Calculated properties

β-Si3N4(0001) with 6.0 NH2 and 6.0 NH per nm², band of the antisymmetric Si-N stretch of NH bonded to two Si (one mode per cell) at the reacting site before the step Mo(CO)6 → Mo(CO)5* + CO, 1.5 nm² cell / r²SCAN+rVV10 (remark: such values missed their lab check in r2SCAN+rVV10; less sure, as it couples to atoms that were held) / harmonic wavenumber: 949 cm-1
amorphous Al3O3N, one Ne atom, at one cell's lowest site, centred 2.51 Å from the nearest atom of the undisturbed glass, closest contact Ne to O 2.61 Å / r²SCAN on r²SCAN+rVV10 geometries (remark: not checked against measurements; a learned potential made the glass) / dissolution energy (referenced to the free gas, negative if favorable): 0.24 eV
the reaction Rh(EtCp)(chd)(g) + 2 chd(g) → Rh(s) + 3 C6H6(g) + 7/2 C2H2(g) + 4 H2(g), chd: 1,3-cyclohexadiene / rev-vdW-DF2 (remark: this method missed its lab check, putting depositions too far uphill) / electronic contribution to the reaction energy: 8.03 eV / Gibbs free energy change at 200 °C for gaseous reactants and products each at 1 bar: 1.78 eV / Gibbs free energy change at 300 °C for gaseous reactants and products each at 1 bar: 0.72 eV / Gibbs free energy change at 400 °C for gaseous reactants and products each at 1 bar: -0.36 eV
Aurivillius-phase Bi2O9SrTa2 (Cmc21, #36), interstitial chromium atom (Cr_{i}) / hybrid DFT (HSE06) / nearest-neighbour Cr–O distance, charge state +6: 1.61 Å / nearest-neighbour Cr–O distance, charge state +5: 1.61 Å / nearest-neighbour Cr–O distance, charge state +4: 1.72 Å / nearest-neighbour Cr–O distance, charge state +3: 1.87 Å / nearest-neighbour Cr–O distance, charge state +2: 1.93 Å / nearest-neighbour Cr–O distance, charge state +1: 1.95 Å
free-standing ZrO2 slab (parent phase: polar orthorhombic Pca21, orientation: (011), cation layers: 8), P ∥ c, 4 H2O(ads) per face and 1 H⁺ transferred (+ face → − face) per 38 Å² cell / one-shot HSE06 on r²SCAN+rVV10 orbitals and geometries (remark: not checked against measurements; the bare film is only metastable) / H2O adsorption energy per cell relative to the bare film (negative = favorable): -8.665 eV
cation–anion codoped Pca2₁ Hf0.5Zr0.5O2 (Ta on 12.5% of cation sites, N on 6.25% of anion sites), zero stress, single Hf14Zr14Ta4O60N4 SQS, homogeneous polarization switching via Pbcm, O ions crossing the cation planes / DFT (PBEsol) (remark: not checked against measurements) / polarisation switching barrier: 136.9 meV per formula unit / energy of the switched state relative to the initial state, with the dopant sites unchanged: 5.3 meV per formula unit / spontaneous polarization P_s (half the switched charge along c): 66.8 μC/cm2
gas-phase ligand exchange Ru(acac)2(CO)2 + Al(CH3)2Cl → Ru(acac)Cl(CO)2 + Al(acac)(CH3)2, acac: acetylacetonate / r²SCAN-D4//ωB97X-D3(BJ) (ωB97X-V for some structures) (remark: not checked against measurements) / ΔH_TS (298 K, singlet, step 1 of 2, vs. separated reactants): -34.8 kJ/mol
thermal Co ALD on Co(0001) with Co(iPr-amd)2 as the precursor and H2O as the co-reactant, doses: 10 Pa for 2 s then 100 Pa for 10 s, with 5 s purges, iPr-amd: N,N'-diisopropylacetamidinate / a mean-field microkinetic model on optB88-vdW//rev-vdW-DF2 (worse than guessing on published processes) (remark: this model missed its lab check; the precursor already loosens a ligand as it lands; the model has no sink for the precursor's carbon, so any that stays limits growth; no sign that the precursor is stable; saturation is unsure, as dense layers rebuild the surface) / T_max of the ALD window (temperature scan from 50 to 400 °C): 400 °C
initially bare Al(100), after adsorbing 18.9 N per nm², reaction 1/2 N2(g) → N(surface), 1.27 nm² cell / rev-vdW-DF2//r²SCAN+rVV10 (remark: r2SCAN+rVV10 missed its lab check; a rebuilt layer, which a real surface needn't reach) / coverage-averaged reaction energy, 0 → this coverage: -2.31 eV / mean energy of reaction for raising the coverage from 12.6 per nm² to this value: -2.55 eV
SiO2 on Si(001), added F atom (bonded to 1 Si at 1.67 Å; 0.6 Å into the amorphous SiO2 from the interface) at a regular Si-Si bond with added F (charge -1; 0.3 Å into the amorphous SiO2 from the interface) in a stack / HSE06 ΔSCF (remark: atoms' shifts narrowly missed their lab check; one small model of the interface; the passivant doesn't stay bonded at the defect) / F 1s BE (vs. Si VBM, calibrated to one measured peak): 683.35 eV
clean (0001) surface of ruthenium, C atom (bonded to H, 2 C and Pt) of intact adsorbed Pt(MeCp)Me3, at a coverage of 0.99/nm² / r²SCAN on r²SCAN+rVV10 geometries (remark: partly dissociated, with a bond stretched by over 18%; at best metastable, as a reacted form is lower) / initial-state Bader charge of C (no core hole): -0.07 e / QTAIM charge of C in the presence of the core hole, including the hole's charge: -1.06 e / screening electrons gained by the adsorbate with the core hole (Bader count, which overstates charge transfer): 0.79
a shorted capacitor of polar (Pca21) Hf0.5Zr0.5O2 (001) between Pd(111) electrodes, 8 cation planes thick, ordered alloy, fcc Pd strained to fit the film, abrupt single-domain model, polarization counted from cubic fluorite / PBEsol with a finer k-mesh on r²SCAN+rVV10 geometries (remark: the same calculation in HSE06 missed its lab check; the electrode is strained by up to 5.4%) / hole Schottky barrier height with polarization pointing toward the interface: 1.34 eV